Calculated properties

F-terminated m-HfO2(-111) (18.3 F nm⁻²), etch step HCl(g) → Cl (on 1 Hf) + H (on 1 O), with the surface's Hf-F and Hf-F formed, and O-Hf and Hf-F parted (HCl splitting its H-Cl bond, starting over Hf and O), 1.31 nm² cell by r2SCAN+rVV10 (remark: the saddle covers only a later part of the step; the surface is metastable, as it has a lower form) → zero-point energy contribution to the activation energy from the adsorbed state -0.05 eV, difference in zero-point vibrational energy between the transition state and the separated reactants 0.01 eV
fluorite calcium fluoride, La_Ca center, net spin 1 μB at charge 0 and 0 μB at charge -1, in a metastable form at charge 0 by r2SCAN meta-GGA (remark: such values missed their lab check) → energy released on relaxing charge state 0 from the equilibrium geometry of charge state -1 to its own 1.20 eV, electron–phonon coupling strength (Huang–Rhys factor) in charge state 0, from the geometry of charge state -1 28, effective vibrational quantum ħΩ at charge 0 along the generalized coordinate Q between charge states 0 and -1 35 meV, energy released on relaxing charge state -1 from the equilibrium geometry of charge state 0 to its own 1.14 eV, electron–phonon coupling strength (Huang–Rhys factor) in charge state -1, from the geometry of charge state 0 26, effective vibrational quantum ħΩ at charge -1 along the generalized coordinate Q between charge states 0 and -1 35 meV
gaseous SiF(OSiH3), name: fluoro(siloxo)silicon by binary-encounter-Bethe (BEB) theory on G0W0 levels//ωB97X-D3(BJ) (remark: this method missed its lab check) → peak electron-impact total ionization cross section (TICS) 9.49 Å²
wurtzite aluminum nitride, S_N-Ge_Al associate, charge +1, spin 1/2, about Cs symmetry, nucleus: S with 3 Al at 2.23 to 2.27 Å and 1 Ge at 2.34 Å, part of the defect, 2.34 Å from the atom with the most spin by HSE06 hybrid DFT (remark: this charge is never the stable one; the isotropic part lacks core polarization) → ³³S principal hyperfine coupling constant of smallest magnitude -0.26 MHz, ³³S A-tensor eigenvalue with the middle absolute value -0.34 MHz, ³³S principal hyperfine coupling constant of largest magnitude -1.27 MHz
t-tellurium, B_i center by DD-RSH-CAM (remark: an unsure finite-size correction; a lower state may be missing; spin-orbit coupling matters here, and is left out; a charge may not be stable; this method missed its lab check) → donor level (0/+1) below Ec 0.22 eV, acceptor level (-1/0) below Ec 0.07 eV
vapor-phase ligand metathesis of WO2Cl2 with Al(C2H5)3 giving WO2(C2H5)Cl and Al(C2H5)2Cl by ωB97X-D3(BJ) → interatomic distance R(W-C) of the newly created bond in the first product 2.10 Å, Mayer bond order of the first product's new tungsten–carbon bond 1.02, q_Hirshfeld(W) in product 1 0.78 e, Al–Cl internuclear separation for the new bond in the second-listed product 2.11 Å, MBO(Al–Cl) for the new bond in the second product 1.14, Hirshfeld charge on Al in the second product 0.56 e
SiN(C(CH3)(NCH3))(CH3) on the NiSi(010) surface terminated by both Ni and Si (axes b < a < c) by r2SCAN+rVV10//rev-vdW-DF2 (remark: the same calculation in rev-vdW-DF2 missed its lab check) → formation energy referenced to gas-phase CH4, NH3, SiH4 and H2 2.48 eV
pristine RuAl(110), ordered monolayer of the carboxylic acid C9H18O2 (R-COOH → RCOO* + ½ H2, R = octyl), 5.32 molecules per nm², 2 per cell by optB88-vdW on rev-vdW-DF2 geometries (remark: not checked against measurements; r2SCAN+rVV10's magnetism here may be an artefact; noisy by about 0.05 eV) → surface work function prior to functionalisation 4.91 eV
orthorhombic zirconium disilicide in No. 63, migration of the Cl interstitial, at rest Cl takes a site of Si and pushes that atom out, at the highest saddle for diffusion within the (010) plane, Cl next to 2 Zr and 8 Si, host Si displaced off the lattice sites by r2SCAN meta-GGA → d_min(Cl-Zr) 2.56 Å, d_min(Cl-Si) 2.73 Å, distance from Cl to the nearest ideal Si lattice site (vacant) 1.04 Å
yttrium and vanadium co-doped ZrO2, antipolar orthorhombic phase (Pbca), at 9.38% and 9.38% of cation sites, respectively, stress-free, one quasi-random Zr26Y3V3O64 cell by r2SCAN+rVV10 → effective coordination number around Y 6.8, mean bond length around Y 2.267 Å, effective coordination number around Zr 6.7, mean bond length around Zr 2.145 Å, effective coordination number around V 4.7, mean bond length around V 1.877 Å
a Si dangling bond (backed by three Si) near the interface of HfO2 on Si(001), 0.7 Å into the Si from interface 2, the lower (001) face of Si against HfO2, total charge 0, reaction: Si• + HF → Si-F + H by r2SCAN meta-GGA (remark: one path at one site in one model; a carrier stays in the bands, so the reacting atoms have another charge; not checked against measurements) → E(separated products) − E(separated reactants) -0.16 eV
distorted, bare (100) slab of cubic TaN, surface Ta atom (bonded to 5 N, and to Cl of the adsorbate; 0.5 Å below the adsorbate-free surface's top heavy atom; one of 3 alike) beside reacted GaCl3 (split into Cl2Ga (on Ta) and Cl (on Ta)), coverage 0.65 per nm² by PBEsol ΔSCF on r2SCAN+rVV10 geometries (remark: its lab check passed, but had no case like this; the thin slab distorts; the surface is metastable, as it has a lower form; the slab is probably too thin, so it may be 0.4 eV off; its calibration, in a metal, may not carry over; other products may be lower) → Ta 4f7/2 BE (vs. EF, one-point calibration to experiment) 23.85 eV
aqueous-phase reaction of HF with SiF3-Si(OH)3 (Si cluster model) that breaks the Si-Si bond, 3 further explicit waters, etchant at 1 mol/L, associative path by r2SCAN-D4/SMD//B3LYP-D4 (remark: this method missed its lab check) → activation free energy at 25 °C (largest rise from the reactants or any earlier minimum, on or off the pathway) 99.0 kJ mol⁻¹, log₁₀(k_TST/s⁻¹) per bond (25 °C, [etchant] = 1 M) -4.5
amorphous In-Ga mixed oxide with a molar In-to-Ga ratio of 1:5, Ga atom (bonded to 4 O; 3.74 Å from the defect) at interstitial H (charge +1; as a hydroxyl; nearest metals Ga at 2.3 Å, Ga at 2.5 Å, Ga at 2.6 Å, Ga at 3.0 Å and Ga at 3.2 Å) by r2SCAN meta-GGA (remark: not checked against measurements; a learned potential made the glass; without the cell's charged background, about 0.2 eV higher per unit of positive charge; with the core hole its sign may differ) → Ga 1s binding energy shift without final-state effects, relative to the Ga average in the defect-free film 0.09 eV, initial-state chemical shift of the Ga 1s XPS binding energy from the same atom's defect-free value 0.13 eV
a-InGaZnO4, In atom (neighbours O at 2.06, 2.22, 2.31 and 2.41 Å; H at 1.88 Å; nearest metal Ga at 3.28 Å; 1.77 Å from the defect) at an O vacancy with one H 2.9 Å away (charge 0; as H on metal; the missing O was bonded to 3 In and 1 Ga; the metals nearest to the vacant site are In at 1.8 Å, In at 2.2 Å, Ga at 2.2 Å, In at 3.4 Å and In at 3.6 Å) by r2SCAN meta-GGA (remark: not checked against measurements; a learned potential made the glass; it may ionize in a larger cell; this method's Ga and In couplings were 30 to 70% too small in two measured radicals; the isotropic part lacks core polarization; this form is never the stable one in HSE06) → ¹¹⁵In hyperfine tensor average (Axx + Ayy + Azz)/3 1403 MHz, principal value of A(¹¹⁵In) with the smallest magnitude 1350 MHz, intermediate-magnitude principal value of the ¹¹⁵In hyperfine tensor 1352 MHz, principal ¹¹⁵In hyperfine coupling constant of greatest magnitude 1507 MHz
Si–C bond cleavage of SiF3–CH2SiH3, a SiC/SiCO cluster model, by two HF in aqueous solution, 3 further explicit waters, etchant at 1 mol/L, its parts already together, associative path by ωB97M-V/C-PCM//B3LYP-D4 (remark: this method missed its lab check; the change with temperature is unreliable) → log10 of the per-bond transition state theory rate in s⁻¹ at 80 °C with 1 M preformed etchant complex -11.7
amorphous In-Zn mixed oxide with a molar In-to-Zn ratio of 5:1, O atom (neighbours Zn at 1.98 Å (which has 4 O), In at 2.22 Å (5 O), In at 2.27 Å (6 O), In at 2.29 Å (5 O); 2.83 Å from the defect) at interstitial H (charge -1; as H on metal; nearest metals In at 1.7 Å, In at 2.5 Å, In at 3.1 Å, In at 3.3 Å and In at 3.4 Å) by r2SCAN meta-GGA (remark: such values missed their lab check; a learned potential made the glass; usually not the lowest form at this charge; includes a lasting rearrangement of the glass) → electric quadrupole coupling constant C_Q of the O-17 nucleus 3.80 MHz, quadrupolar asymmetry parameter ηQ 0.32
reaction SiH4* + F* → SiH3* + HF* on Si-terminated PtSi(011) (axes b < a < c) precovered with 5.1 F per nm², 1.58 nm² cell by optB88-vdW//rev-vdW-DF2 (remark: not checked against measurements; it may split as it lands; the surface itself rearranges) → reaction energy with each species adsorbed separately 0.61 eV
4H-SiC in P63mc, Mg on Si's site, 4H polytype, charge +1, C3v symmetry, local vibrational mode: the 3rd highest of 3, mostly of atoms other than the defect's Mg, in a phonon gap by HSE06 at r2SCAN's lattice (remark: its lab check passed, but had no case like this) → mode frequency (harmonic) 645 1/cm
the gas-phase ion-pair formation e⁻ + GeCl3(hfac) → GeCl2(hfac)⁺ + Cl⁻ + e⁻, hfac: hexafluoroacetylacetonato by ωB97M-V//ωB97X-D3(BJ) (remark: not checked against measurements) → reaction threshold energy from thermochemistry at 0 K 6.80 eV
alpha-arsenic telluride in No. 12, substitutional vanadium on the As site, on the 4i site with 6 Te neighbours at a mean 2.87 Å, in the growth that favours it most, with chemical potentials relative to the elements of -1.64 eV for V and 0 eV for As by r2SCAN+rVV10 with HSE06 band edges (remark: not checked against measurements) → E_form at the VBM (q = +2) 0.45 eV, E_form at the VBM (q = 0) 0.32 eV, E_form at the VBM (q = -1) 0.80 eV, E_form (EF at midgap) 0.32 eV
HZO in No. 7, La_Zr-Al_Hf associate, polar orthorhombic phase, Hf and Zr in alternate (001) planes, charge -1, spin 1/2, about C1 symmetry, nucleus: O with 2 Zr at 2.04 to 2.17 Å and 1 Hf at 2.13 Å, 4.57 Å from the atom with the most spin by HSE06 hybrid DFT (remark: this charge is never the stable one) → isotropic hyperfine parameter a for ¹⁷O -6.21 MHz, axial component of the ¹⁷O hyperfine tensor, (A∥ − A_iso)/2 -5.44 MHz, ¹⁷O quadrupolar coupling constant CQ 1.42 MHz, electric field gradient asymmetry parameter 0.72, ∫(ρ↑ − ρ↓) dV over the atom's Voronoi cell 0.030 electrons, integrated s spin density inside the atomic PAW sphere 0.001 electrons
Mg at the Ga site near the interface of pseudomorphic Al0.25Ga0.75N on a GaN(0001) substrate, 4.0 Å into the Al0.25Ga0.75N from interface 1, the Ga face, (0001), of GaN against Al0.25Ga0.75N by r2SCAN meta-GGA (remark: one site in one model; shallow levels aren't counted) → charge state stable throughout the band gap of GaN -1 e
single Zn adatom on bare rutile TiO2(110), unreacted with the surface by HSE06+D3(BJ)//r2SCAN+rVV10 (remark: the same calculation in r2SCAN+rVV10 missed its lab check; depends on the slab's thickness) → adsorption energy relative to the isolated gas-phase atom (positive = exothermic) 0.32 eV
the Σ7 (321)[-111] symmetric tilt grain boundary in fcc Al, pulled along its normal at 0 K with the lateral lattice held, 52-site bicrystal 4.9 Å across at its narrowest with boundaries 14 Å apart, 450 eV cutoff, strain counted from the clean bicrystal's length by r2SCAN meta-GGA (remark: not fully relaxed) → radius of the largest cavity at a strain of 24%, from its centre to the nearest nucleus 3.4 Å, maximum interatomic lateral slip at 24% strain 2.2 Å
sinoite (disilicon dinitride oxide), Cu_Si center, net spin 4 μB at charge +1 and 3 μB at charge 0 by DD-r2SCAN → ΔQ (+1/0) 1.40 amu^½ Å, maximum atomic displacement between charge states +1 and 0 0.16 Å
CuCl dissociation (CuCl* → Cu* + Cl*) on Al-terminated θ-CuAl2(001) carrying 5.5 preadsorbed Cu per square nanometre, 1.46 nm² cell by optB88-vdW//rev-vdW-DF2 (remark: the same calculation in rev-vdW-DF2 missed its lab check on clean surfaces' barriers; an adsorbed state may be short-lived; the layer has a lower arrangement that the search missed; the surface itself rearranges; the layer rearranges into a lower form than its reference; a lower path, on which other bonds change too, may exist) → activation barrier relative to the adsorbed reactant 0.23 eV
α-Al2O3(0001) (hydroxylated, bridging OH: 15.3 nm⁻²), band of the antisymmetric C-H stretch of CH3 bonded to C (mixed with the antisymmetric C-H stretch of CH2 bonded to C and Zn; 2 modes per cell) at the reacting site after the step O-SiMe3* + ZnEt2 → O-ZnEt* + SiMe3Et (earlier: SiMe3(NMe2) binds at O-H and loses NMe2 as HNMe2), 1.4 nm² cell by DFT (PBEsol) (remark: not checked against measurements; another conformer than in r2SCAN+rVV10; the product may have lower forms) → integrated IR absorption intensity per cell, polarised along the surface normal 44 km/mol
(2×1)-reconstructed Ge(100) surface with one OH/H pair on every dimer and all OH on the same side of the row, etch step (*Ge)2(*GeH)Ge(OH) + HBr(g) → (*Ge)2GeBr(OH) + *GeH2 (HBr breaking the Ge-Ge dimer bond), at the Ge that starts bonded to O at 1.80, Ge at 2.44, Ge at 2.45 and Ge at 2.51 Å, whose 2.51 Å bond breaks, 1.28 nm² cell by rev-vdW-DF2//r2SCAN+rVV10 (remark: not checked against measurements; a proton is already shared or passed in the adsorbed state) → binding energy of the reactant to the surface (negative if bound) -1.01 eV
tetragonal hafnium silicate in No. 141, Cu_Hf center, charge -1, spin 1, about C2v symmetry, nucleus: Si with 4 O at 1.63 Å, 3.39 Å from the atom with the most spin, mean of 2 alike by r2SCAN on HSE06 geometries (remark: the isotropic part lacks core polarization) → ²⁹Si isotropic hyperfine coupling constant -1.80 MHz, axial component b of the ²⁹Si hyperfine tensor (A∥ = a + 2b) -0.86 MHz
non-crystalline In–Ga–Zn oxide with [In]:[Ga]:[Zn] = 2:1:1, O atom (bonded to 2 In, 1 Ga and 1 Zn at 2.00 to 2.23 Å), defect-free, quenched sample 8 by HSE06 on r2SCAN geometries (remark: such values missed their lab check; a learned potential made the glass) → electric quadrupole coupling constant C_Q of the O-17 nucleus -2.25 MHz
(100) ScF3 at the fivefold site, reaction Sc(NMe2)2* + F* + Ga(NMe2)3(g) → Sc(NMe2)3* + GaF(NMe2)2(g) at a top Sc atom (originally bonded to 5 F), 1.62 nm² cell by HSE06-D3(BJ)//r2SCAN+rVV10 (remark: not checked against measurements; a state may be metastable; includes a rearrangement of the surface) → ΔE_rxn for the ligand-uptake step 0.99 eV